DFT results

Within optB88-vdW//rev-vdW-DF2, the reaction N2O* → NO* + N* on Mo(110) precovered with 10.7 CO per nm² (1.12 nm² cell) (remark: not checked against measurements; an adsorbed state may be short-lived) is found to have a ΔE$_{r}$ (each adsorbed species calculated separately) of -1.43 eV.

The reaction Sn-O + HF → Sn-F + H-O of one molecule with one Sn-O bond in non-crystalline ZnSnO$_{3}$ (single reaction site picked for a low TS: breaking bond 2.05 Å, first shell of attacked Sn 6 O, first shell of leaving O 3 Sn, angles to the bond at leaving atom 109° and 144°) was studied in r2SCAN on r2SCAN+rVV10 geometries (remark: the same calculation in r2SCAN+rVV10 missed its lab check on reaction energies; a learned potential made the glass; other bonds change too; the search is unsure in glasses with a metal; the attacked bond doesn't fully break; the energy may include a settling of the glass), where its product-state energy with the free molecule plus empty glass as the zero of energy (negative = more stable) equals 0.07 eV.

Within r2SCAN on r2SCAN+rVV10 geometries, the reaction Hf-O + HCl → Hf-Cl + H-O of one molecule with one Hf-O bond in non-crystalline HfAl$_{2}$O$_{5}$ (a single bond of length 2.3 Å selected for low TS energy, target Hf bound to 7 O, departing O bound to 2 Al plus 1 Hf at 99° and 128° from the bond) (remark: the same calculation in r2SCAN+rVV10 missed its lab check on reaction energies; a learned potential made the glass; other bonds change too; the search is unsure in glasses with a metal; the molecule falls apart with no barrier; the attacked bond doesn't fully break; includes a lasting rearrangement of the glass) is found to have a product-state energy with the free molecule plus empty glass as the zero of energy (negative = more stable) of 0.00 eV.

the reaction Co(tmeda)(C2H4)* → Co(tmeda)* + C2H4* on Co(0001) (tmeda: tetramethylethylenediamine) was studied in optB88-vdW//rev-vdW-DF2 (remark: this method puts whole depositions too far uphill), where its ΔE$_{r}$ (each adsorbed species calculated separately) equals -0.54 eV.

Within r2SCAN+rVV10//rev-vdW-DF2, the reaction Hf(NH3)Cp2Cl2* → Hf(NH3)Cp2Cl* + Cl* on Hf/N-terminated HfN(100) (remark: this method puts whole depositions too far uphill) is found to have a ΔE$_{r}$ (each adsorbed species calculated separately) of -0.55 eV.

Within rev-vdW-DF2, the CH$_{3}$OH* → CH$_{3}$O* + H* step on the (0001) facet of Ru precovered with 1.3 DMBD per nm² (1.59 nm² cell, dmbd: 2,3-dimethylbutadiene) (remark: not checked against measurements) is found to have a ΔE$_{r}$ (each adsorbed species calculated separately) of -0.70 eV.

Within rev-vdW-DF2, the elementary step cyclo[C(CHCH$_{2}$)CCHCHCH]_ads → cyclo[C(CHCH$_{2}$)CCCHCH]_ads + H_ads at the Al-terminated NiAl(100) surface (remark: not checked against measurements) is found to have a ΔE$_{r}$ (each adsorbed species calculated separately) of -0.04 eV.

Within optB88-vdW//rev-vdW-DF2, the reaction SiH2I2* → SiH2I* + I* on Si-terminated IrSi(011) (axes b < a < c) precovered with 2.5 CH2CHCH2 per nm² (slab cell with a surface area of 1.57 nm²) (remark: not checked against measurements; it may split as it lands) is found to have a ΔE$_{r}$ (each adsorbed species calculated separately) of -1.85 eV.